Simulation summary

compound, symmetry, case, functional, remark, result, experiment
Ti2Co2Al, Immm, -, PET-OMat-S (machine-learned potential), -, G_VRH 50.32 GPa; aggregate Young's modulus Y (VRH) 136.0 GPa; Voigt-Reuss-Hill Poisson ratio ν_VRH 0.351; polycrystalline longitudinal elastic wave velocity v_l 6.170 km/s; v_t (polycrystal) 2.953 km/s; Θ_D (elastic) 411.7 K, -
Mg3Zn3S2TeSe3, Cm, -, r2SCAN, -, ε_s 8.2, -
Mg4IrAgGe2, P-6m2, -, r2SCAN+SOC, -, density of states within about 0.2 eV of the Fermi energy 0.213 states/eV per atom, -
ordered InP0.2As0.8, I-4, -, r2SCAN, doubtful: the gap is so narrow that the bands may be inverted, CBM effective mass 0.02 mₑ, -
RbAlSi, P-6m2, -, WC, -, Θ_D (elastic) 311.7 K, -
CaVB4, P6/mmm, at the lattice parameters of CaNbB4, WC, -, density of states within about 0.2 eV of the Fermi energy 0.424 states/eV per atom, -
ZnPd2Cu, Fm-3m, biaxially strained by +0.8% in the (110) plane, PBEsol, -, lowest zone-center optical phonon frequency (negative if imaginary) 155.7 cm^-1, -
Ca2AlGaO5, Cm, -, HSE06, -, "ω_max(Γ) of the simulation cell 804.6 cm^-1; energy of mixing ΔE_mix (reference states: Ca2Al2O5 and Ca2Ga2O5, both in space group Fmmm) 1.021 meV/atom", -
ScNbP2, R3m, -, optB88-vdW, -, formation energy per atom -1.24 eV per atom, -
Cu3AgSi2Se6, P1, -, PET-OMat-S (machine-learned potential), -, v_t (polycrystal) 2.112 km/s; Θ_D (elastic) 250.6 K, -
MgSc3Ir2, P4/mmm, -, SCAN, -, density of states within about 0.2 eV of the Fermi energy 0.378 states/eV per atom, -
ZnS, I4/m, -, PBEsol, -, lowest zone-center optical phonon frequency (negative if imaginary) 56.55 cm^-1; ⟨ε_∞⟩ 5.171; directionally averaged long-wavelength refractive index 2.274; birefringence Δn (n_e − n_o) 0.038, "ZnS (phase not stated): electronic permittivity 5.07 (300 K); ZnS (wurtzite, P63mc): size of the birefringence 0.004 (single crystal, at 1400 nm); ZnS (β, F-43m): refractive index 2.3 (300 K)"
Ti3InN, Pm-3m, -, LDA, -, V/N 13.9 A^3/atom, -
GaAlTe2, Pnma, -, PET-OMat-S (machine-learned potential), -, formation energy per atom -0.32 eV per atom, -
AsFCl2, Cm, -, HSE06+D3(BJ), doubtful: it relaxed to a cell whose proportions differ from the given one's by over 8%, CBM effective mass 1.10 mₑ, -
TaNb3Co4Si4, P-43m, -, LDA, -, polycrystalline longitudinal elastic wave velocity v_l 6.953 km/s; v_t (polycrystal) 3.887 km/s; Θ_D (elastic) 532.3 K, -
Mg4AuTl, I422, -, r2SCAN, without LO-TO splitting, highest optical phonon frequency at Γ 254 cm^-1, -
Co2NiAl, P4/mmm, -1% [110] uniaxial strain, PBEsol+DMFT, -, computed E_gap 0.00 eV, -
Pd7Au, Fm-3m, -, HSE06, -, density of states within about 0.2 eV of the Fermi energy 1.490 states/eV per atom, -
Y2ZnSi, Amm2, -, PET-MAD-S 1.6 (machine-learned potential), -, formation energy per atom -0.68 eV per atom, -
AgSi, Immm, -, PBEsol, -, lowest zone-center optical phonon frequency (negative if imaginary) 41.62 cm^-1, -
LaInTe2, R3m, -, PBEsol, -, "computed direct gap E_g,dir 1.199 eV", -
LuTaN2, P63/mmc, -, HSE06, -, single-crystal elastic constant C44 202.2 GPa; Voigt-Reuss-Hill Poisson ratio ν_VRH 0.208; polycrystalline longitudinal elastic wave velocity v_l 6.296 km/s; v_t (polycrystal) 3.822 km/s; Θ_D (elastic) 556.6 K, -
NaBC, P63/mmc, biaxially strained by +3% in the (0001) plane, PBEsol, without LO-TO splitting, highest optical phonon frequency at Γ 939 cm^-1, -
CoNi3, R-3m, -, HISS, -, density of states within about 0.2 eV of the Fermi energy 0.281 states/eV per atom; spin polarisation in the vicinity of the Fermi level -26.21 %; maximum local spin moment 1.991 μB, "CoNi3 (Fm-3m): ordered moment 1.9 μB (for Co, neutron diffraction)"
Sc3SiTeSe, Imm2, -, HISS, -, computed E_gap 0.00 eV, -
YScZnIn, F-43m, on the lattice of YScAgIn, PBEsol, doubtful, ρ(300 K) 39.4 micro-ohm cm, -
SiTe, F-43m, -, RPA@r2SCAN, -, formation energy per atom 0.72 eV per atom, -
Mo2Ru, I4/mmm, -, r2SCAN, without LO-TO splitting, highest optical phonon frequency at Γ 265 cm^-1, -
ZnIn2Se4, P-42m, -, LDA, -, formation energy per atom -0.55 eV per atom, -
ordered Sr0.5Ca0.5Br, R-3m, "uniaxial [1-100] strain of +3%, laterally clamped", optB86b-vdW, -, density of states within about 0.2 eV of the Fermi energy 0.609 states/eV per atom; average band velocity magnitude at E_F 3.257 10⁵ m/s, -
Pt2Fe7, P-31m, -, TM, -, density of states within about 0.2 eV of the Fermi energy 0.646 states/eV per atom; spin polarisation in the vicinity of the Fermi level -51.60 %; maximum local spin moment 2.746 μB, -